According to r2SCAN ΔSCF on r2SCAN+rVV10 geometries, a surface O atom (bonded to 4 Ga; 1.6 Å below the adsorbate-free surface's top heavy atom) beside reacted H2S (split into SH (on Ga) and H (on O)) on clean β-Ga2O3(010) slab (coverage 0.73 per nm²) (remark: its lab check passed, but had no case like this; the surface is metastable, as it has a lower form; other products may be lower) has a BE(O 1s) relative to E_vac of the surface prior to adsorption (single-line experimental calibration) of 536.83 eV, an O 1s core-level shift with respect to the substrate line of 0.49 eV, an initial-state term of ΔE_B(O 1s) relative to the substrate line of 0.77 eV and a relaxation contribution to the O 1s chemical shift with respect to the substrate peak of -0.28 eV.
At the r2SCAN ΔSCF on r2SCAN+rVV10 geometries level, an O atom (in C6H14O3V; bonded to C and V; one of 2 alike) of the adsorbed product of the step Si-H* + VO(OiPr)3 → Si-VO(OiPr)2* + iPrOH on H-terminated Si(100)-(2×1) (one H per dimer atom) (coverage 0.85 per nm²) (remark: its lab check passed, but had no case like this; the product may have lower forms; less sure, as electrons probably drifted into a level that the hole pulls down) shows a BE(O 1s) relative to E_vac of the surface prior to adsorption (single-line experimental calibration) of 536.18 eV.
According to r2SCAN ΔSCF on r2SCAN+rVV10 geometries, a surface O atom (bonded to 3 Al, and to Co of the adsorbate; 0.1 Å below the adsorbate-free surface's top heavy atom) beside the adsorbed product of the step CCTBA → CO* + C11H10Co2O5* (CCTBA dissociates at its Co-C bond) on bare (0001) surface of α-Al2O3 (coverage 0.73 per nm²) (remark: its lab check passed, but had no case like this; the product may have lower forms) has a BE(O 1s) relative to E_vac of the surface prior to adsorption (single-line experimental calibration) of 535.25 eV, an O 1s core-level shift with respect to the substrate line of -0.09 eV, an initial-state term of ΔE_B(O 1s) relative to the substrate line of 0.10 eV and a relaxation contribution to the O 1s chemical shift with respect to the substrate peak of -0.19 eV.
According to PBEsol ΔSCF on r2SCAN+rVV10 geometries, a surface O atom (bonded to 2 Hf, and to Si of the adsorbate; 2.3 Å below the adsorbate-free surface's top heavy atom) beside reacted SiCl4 (split into Cl3Si (on O) and Cl (on Hf)) on amorphous HfO2 surface at a coverage of 6.7 F atoms per nm² (coverage 0.84 per nm²) (remark: its lab check passed, but had no case like this; one small patch, and a learned potential made the glass; the surface is metastable, as it has a lower form; other products may be lower) has a BE(O 1s) relative to E_vac of the surface prior to adsorption (single-line experimental calibration) of 537.62 eV and an O 1s core-level shift with respect to the substrate line of 1.84 eV.
At the r2SCAN ΔSCF on r2SCAN+rVV10 geometries level, an O atom (in C9H21O3Ti; bonded to C and Ti; accepting an H bond from O; one of 3 alike) of the adsorbed product of the step O-H* + Ti(OiPr)4 → O-Ti(OiPr)3* + iPrOH on hydroxylated wurtzite ZnO(10-10) with 3.0 terminal OH, 3.0 bridging OH and 3.0 H2O per nm² (coverage 0.75 per nm²) (remark: its lab check passed, but had no case like this; the product may have lower forms) shows a BE(O 1s) relative to E_vac of the surface prior to adsorption (single-line experimental calibration) of 535.80 eV, an O 1s core-level shift with respect to the substrate line of 0.85 eV, an initial-state term of ΔE_B(O 1s) relative to the substrate line of -0.08 eV and a relaxation contribution to the O 1s chemical shift with respect to the substrate peak of 0.93 eV.
According to r2SCAN ΔSCF on r2SCAN+rVV10 geometries, an O atom (in ClOP; bonded to P; accepting 2 H bonds from O) of the adsorbed product of the step O-H* + O-POCl2* → (O)2POCl* + HCl (earlier: POCl3 binds at O-H and loses Cl as HCl) on amorphous SiO2 with 4.1 OH per nm² (coverage 0.69 per nm²) (remark: its lab check passed, but had no case like this; one small patch, and a learned potential made the glass; the surface is metastable, as it has a lower form; the product may have lower forms) has a BE(O 1s) relative to E_vac of the surface prior to adsorption (single-line experimental calibration) of 537.71 eV, an O 1s core-level shift with respect to the substrate line of -0.49 eV, an initial-state term of ΔE_B(O 1s) relative to the substrate line of -0.49 eV and a relaxation contribution to the O 1s chemical shift with respect to the substrate peak of 0.00 eV.
According to r2SCAN ΔSCF on r2SCAN+rVV10 geometries, a surface O atom (bonded to Zr, and to Hf of the adsorbate; 0.6 Å above the adsorbate-free surface's top heavy atom) beside the adsorbed product of the step O-H* + O-Hf(NEtMe)3* → (O)2Hf(NEtMe)2* + HNEtMe (earlier: Hf(NEtMe)4 binds at O-H and loses NEtMe as HNEtMe) on monoclinic ZrO2(-111) hydroxylated to 4.5 bridged OH groups/nm² (coverage 0.75 per nm²) (remark: its lab check passed, but had no case like this; the product may have lower forms) has a BE(O 1s) relative to E_vac of the surface prior to adsorption (single-line experimental calibration) of 533.56 eV, an O 1s core-level shift with respect to the substrate line of -1.10 eV, an initial-state term of ΔE_B(O 1s) relative to the substrate line of -1.15 eV and a relaxation contribution to the O 1s chemical shift with respect to the substrate peak of 0.05 eV.
According to PBEsol ΔSCF on r2SCAN+rVV10 geometries, a surface O atom (bonded to H and 2 La; donating an H bond to S; 0.1 Å below the adsorbate-free surface's top heavy atom; one of 2 alike) beside reacted H2S (split into SH (on La) and H (on O)) on hydroxylated h-La2O3(0001) with 10.0 OH nm⁻² (coverage 0.83 per nm²) (remark: its lab check passed, but had no case like this; one of several forms of this termination; the surface is metastable, as it has a lower form; other products may be lower; a little less sure, as it converged slowly) has a BE(O 1s) relative to E_vac of the surface prior to adsorption (single-line experimental calibration) of 533.67 eV.
At the r2SCAN ΔSCF on r2SCAN+rVV10 geometries level, an O atom (in a molecule with no bond to the surface; bonded to C; one of 6 alike) of intact adsorbed Mo(CO)6 on a-InGaZnO4 with OH coverage of 6.9 nm⁻² (coverage 0.86 per nm²) (remark: its lab check passed, but had no case like this; one small patch, and a learned potential made the glass; the surface is metastable, as it has a lower form) shows a BE(O 1s) relative to E_vac of the surface prior to adsorption (single-line experimental calibration) of 538.69 eV, an O 1s core-level shift with respect to the substrate line of 4.15 eV, an initial-state term of ΔE_B(O 1s) relative to the substrate line of 3.07 eV and a relaxation contribution to the O 1s chemical shift with respect to the substrate peak of 1.08 eV.
At the PBEsol ΔSCF on r2SCAN+rVV10 geometries level, a surface O atom (bonded to 2 Cu, and to Si of the adsorbate; 0.3 Å above the adsorbate-free surface's top heavy atom) beside reacted SiH3(NiPr2) (split into C6H16NSi (on Cu and O) and H (on Cu)) on pristine Cu2O (111) facet (coverage 0.81 per nm²) (remark: its lab check passed, but had no case like this; another termination may be more stable; the surface is metastable, as it has a lower form; includes a rearrangement of the slab; other products may be lower) shows a BE(O 1s) relative to E_vac of the surface prior to adsorption (single-line experimental calibration) of 536.39 eV and an O 1s core-level shift with respect to the substrate line of 0.38 eV.
According to PBEsol ΔSCF on r2SCAN+rVV10 geometries, an O atom (bonded to C, and to Ti of the surface) of intact adsorbed CF3COOH on bare anatase-phase TiO2 (101) substrate (coverage 0.86 per nm²) (remark: its lab check passed, but had no case like this) has a BE(O 1s) relative to E_vac of the surface prior to adsorption (single-line experimental calibration) of 538.20 eV and an O 1s core-level shift with respect to the substrate line of 2.53 eV.
At the r2SCAN ΔSCF on r2SCAN+rVV10 geometries level, a surface O atom (bonded to 3 In, and to C of the adsorbate; 0.1 Å above the adsorbate-free surface's top heavy atom) beside intact adsorbed acetic acid on bare bixbyite In2O3(111) (coverage 0.56 per nm²) (remark: at best metastable, as a reacted form is lower) shows a BE(O 1s) relative to E_vac of the surface prior to adsorption (single-line experimental calibration) of 535.50 eV, an O 1s core-level shift with respect to the substrate line of 0.56 eV, an initial-state term of ΔE_B(O 1s) relative to the substrate line of -0.02 eV and a relaxation contribution to the O 1s chemical shift with respect to the substrate peak of 0.58 eV.
At the PBEsol ΔSCF on r2SCAN+rVV10 geometries level, an O atom (bonded to N and Ga of the surface) of adsorbed atomic O on bare GaN(10-10) (coverage 1.01 per nm²) (remark: its lab check passed, but had no case like this) shows a BE(O 1s) relative to E_vac of the surface prior to adsorption (single-line experimental calibration) of 535.66 eV.
According to PBEsol ΔSCF on r2SCAN+rVV10 geometries, an O atom (in CO; bonded to C) of the adsorbed product of the step CoCp(CO)2 → Co(C5H5)(CO)* + CO* on bare Al(111) slab (coverage 0.91 per nm²) (remark: its lab check passed, but had no case like this; the product may have lower forms) has an O 1s core-level binding energy relative to E_F (calibrated against one experimental peak) of 532.62 eV.
According to r2SCAN ΔSCF, an O atom (bonded to 2 Si at 1.61 to 1.66 Å with an angle of 138°; 2.4 Å from the defect's centre; 3.7 Å into the amorphous SiO2 from the electrode's outer plane) at an O vacancy (1.9 Å into the amorphous SiO2 from the electrode's outer plane) in a stack of amorphous SiO2 capacitor with TiN(001) electrodes and 1.7 excess O atoms per nm² (remark: atoms' shifts narrowly missed their lab check; one small model of the interface; the oxide's binding energies are probably too high) has a Fermi-level-referenced O 1s binding energy (calibrated with one measured line) of 531.75 eV.